DFT results

| crystal | symmetry | case | functional | remark | classical thermal barrier for electron capture from the 1D configuration-coordinate model, starting charge state -1 [eV] | Marcus electron-capture barrier, q = -1 [eV] | nonradiative hole capture barrier in the Marcus approximation, charge state -2 before capture [eV] |
|---|---|---|---|---|---|---|---|
| InGaZnO4 | P2/m, monoclinic | defect pair of the F interstitial and the F interstitial, cation-ordered structure, total magnetic moment 1 μB for q = -1 and 0 μB for q = -2, metastable configuration at q = -2 | HISS | one charge is never the lowest (negative U); such barriers missed their lab check, and real ones can be far lower | 0.01 | 0.01 | 0.17 |